First-principles data

Compound & Space group & Functional & Result \\
\hline
AgGaPoSe & I2$_{1}$2$_{1}$2$_{1}$ & r2SCAN+rVV10 & electron density of states mass 0.043 m_e; effective density of conduction states at 300 K 2.2e+17 per cm³; distance to the next conduction band 1.86 eV; hole mass 0.67 m_e; hole density of states mass 1.6 m_e; effective density of valence states at 300 K 5e+19 per cm³ \\
K$_{2}$AuBr$_{7}$ & I4/mmm & r2SCAN+rVV10 & electron density of states mass 1.3 m_e; effective density of conduction states at 300 K 3.9e+19 per cm³; distance to the next conduction band 0.68 eV; hole mass 0.40 m_e; hole density of states mass 3.4 m_e; effective density of valence states at 300 K 1.6e+20 per cm³ \\
calcium tellurate & I4$_{1}$/a & r2SCAN meta-GGA & electron density of states mass 0.48 m_e; effective density of conduction states at 300 K 8.3e+18 per cm³; distance to the next conduction band 2.00 eV; hole mass 6.5 m_e; hole density of states mass 15 m_e; effective density of valence states at 300 K 1.5e+21 per cm³ \\
CeScS$_{3}$ & Pnma & r2SCAN meta-GGA & electron density of states mass 16 m_e; effective density of conduction states at 300 K 1.5e+21 per cm³; distance to the next conduction band of its spin 0.00 eV; hole density of states mass 30 m_e; effective density of valence states at 300 K 4.2e+21 per cm³; distance to the next valence band of its spin 0.00 eV \\
Ag$_{4}$Ni$_{3}$Sb$_{2}$O$_{10}$ & C2/m & r2SCAN+U & electron density of states mass 0.45 m_e; effective density of conduction states at 300 K 7.5e+18 per cm³; distance to the next conduction band of its spin 1.58 eV; hole mass 1.7 m_e; hole density of states mass 2.4 m_e; effective density of valence states at 300 K 9.6e+19 per cm³ \\
Ni2Mn3O8 & C2/m & r2SCAN+U & electron density of states mass 2.7 m_e; effective density of conduction states at 300 K 1.1e+20 per cm³; distance to the next conduction band of its spin 0.19 eV; distance to the conduction bottom of the other spin 0.43 eV; hole mass 2.0 m_e; hole density of states mass 2.4 m_e \\
Rb6Si10O23 & Amm2 & r2SCAN meta-GGA & electron density of states mass 0.48 m_e; effective density of conduction states at 300 K 8.3e+18 per cm³; distance to the next conduction band 2.13 eV; hole mass 11 m_e; hole density of states mass 14 m_e; effective density of valence states at 300 K 1.3e+21 per cm³ \\
CsNa$_{2}$CrO$_{4}$ & I-42m & r2SCAN+U & electron density of states mass 4.4 m_e; effective density of conduction states at 300 K 2.3e+20 per cm³; distance to the next conduction band of its spin 0.84 eV; hole mass 8.5 m_e; hole density of states mass 8.9 m_e; effective density of valence states at 300 K 6.6e+20 per cm³ \\
alpha-strontium phosphate & - & r2SCAN meta-GGA & electron density of states mass 0.48 m_e; effective density of conduction states at 300 K 8.2e+18 per cm³; distance to the next conduction band 0.41 eV; hole mass 3.0 m_e; hole density of states mass 5.4 m_e; effective density of valence states at 300 K 3.1e+20 per cm³ \\
Bi$_{3}$O$_{4}$Cl & P4/mmm & r2SCAN meta-GGA & electron density of states mass 0.35 m_e; effective density of conduction states at 300 K 5.2e+18 per cm³; distance to the next conduction band 2.16 eV; hole mass 3.4 m_e; hole density of states mass 8.8 m_e; effective density of valence states at 300 K 6.6e+20 per cm³ \\
Ba$_{8}$Bi$_{4}$OF$_{2}$ & I4/mmm & r2SCAN+rVV10 & electron density of states mass 0.92 m_e; effective density of conduction states at 300 K 2.2e+19 per cm³; distance to the next conduction band 0.33 eV; hole mass 0.37 m_e; hole density of states mass 0.95 m_e; effective density of valence states at 300 K 2.3e+19 per cm³ \\
C7H5BrO3 & P-1 & r2SCAN+rVV10 & electron density of states mass 5.9 m_e; effective density of conduction states at 300 K 3.6e+20 per cm³; distance to the next conduction band 0.20 eV; hole mass 11 m_e; hole density of states mass 12 m_e; effective density of valence states at 300 K 1e+21 per cm³ \\
Th$_{2}$CCl$_{3}$ & C2/m & r2SCAN+rVV10 & electron density of states mass 5.4 m_e; effective density of conduction states at 300 K 3.1e+20 per cm³; distance to the next conduction band 0.06 eV; hole mass 2.4 m_e; hole density of states mass 7.2 m_e; effective density of valence states at 300 K 4.9e+20 per cm³ \\
TiNbSbO$_{6}$ & P-1 & r2SCAN meta-GGA & electron density of states mass 5.2 m_e; effective density of conduction states at 300 K 3e+20 per cm³; distance to the next conduction band 0.01 eV; hole mass 1.3 m_e; hole density of states mass 2.6 m_e; effective density of valence states at 300 K 1e+20 per cm³ \\
K2VCl4F2 & C2/m & r2SCAN+U & electron density of states mass 12 m_e; effective density of conduction states at 300 K 1e+21 per cm³; distance to the next conduction band of its spin 0.01 eV; hole mass 11 m_e; hole density of states mass 14 m_e; effective density of valence states at 300 K 1.3e+21 per cm³ \\
Cs$_{2}$K$_{3}$NaBr$_{6}$ & C2/m & r2SCAN+rVV10 & electron density of states mass 0.38 m_e; effective density of conduction states at 300 K 5.9e+18 per cm³; distance to the next conduction band 1.63 eV; hole mass 8.6 m_e; hole density of states mass 8.2 m_e; effective density of valence states at 300 K 5.9e+20 per cm³ \\
TlMnPdCl$_{6}$ & P1 & r2SCAN+U+rVV10 & electron density of states mass 4.1 m_e; effective density of conduction states at 300 K 2.1e+20 per cm³; distance to the next conduction band of its spin 1.17 eV; distance to the conduction bottom of the other spin 1.20 eV; hole mass 3.9 m_e; hole density of states mass 2.2 m_e \\
Ag$_{2}$InAlTe$_{4}$ & I-4 & r2SCAN+rVV10 & electron density of states mass 0.12 m_e; effective density of conduction states at 300 K 1e+18 per cm³; distance to the next conduction band 1.16 eV; hole mass 0.61 m_e; hole density of states mass 0.83 m_e; effective density of valence states at 300 K 1.9e+19 per cm³ \\
CsK$_{2}$WF$_{6}$ & P2$_{1}$/c & r2SCAN+U & electron density of states mass 0.35 m_e; effective density of conduction states at 300 K 5.2e+18 per cm³; distance to the next conduction band of its spin 1.23 eV; distance to the conduction bottom of the other spin 0.18 eV; hole density of states mass 18 m_e; effective density of valence states at 300 K 1.9e+21 per cm³ \\
Rb$_{4}$Sm$_{3}$NpS$_{8}$ & R-3m & r2SCAN+rVV10 & electron density of states mass 0.56 m_e; effective density of conduction states at 300 K 1.1e+19 per cm³; distance to the next conduction band of its spin 0.02 eV; distance to the conduction bottom of the other spin 0.12 eV; hole mass 2.2 m_e; hole density of states mass 2.7 m_e \\
Na$_{5}$TlBr$_{6}$ & C2/m & r2SCAN+rVV10 & electron density of states mass 1.4 m_e; effective density of conduction states at 300 K 4e+19 per cm³; distance to the next conduction band 0.49 eV; hole mass 2.2 m_e; hole density of states mass 4.2 m_e; effective density of valence states at 300 K 2.2e+20 per cm³ \\
GaPSe$_{4}$ & I-4 & r2SCAN+rVV10 & electron density of states mass 0.67 m_e; effective density of conduction states at 300 K 1.4e+19 per cm³; distance to the next conduction band 1.00 eV; hole mass 0.79 m_e; hole density of states mass 1.3 m_e; effective density of valence states at 300 K 3.5e+19 per cm³ \\
Na$_{3}$Er$_{2}$TmTe$_{6}$ & C2/m & r2SCAN+rVV10 & electron density of states mass 1.3 m_e; effective density of conduction states at 300 K 3.7e+19 per cm³; distance to the next conduction band 0.31 eV; hole mass 0.50 m_e; hole density of states mass 1.0 m_e; effective density of valence states at 300 K 2.7e+19 per cm³ \\
YbFeOSe & P63mc & r2SCAN meta-GGA & electron density of states mass 6.1 m_e; effective density of conduction states at 300 K 3.8e+20 per cm³; distance to the next conduction band of its spin 0.00 eV; hole density of states mass 40 m_e; effective density of valence states at 300 K 6.4e+21 per cm³; distance to the next valence band of its spin 0.00 eV \\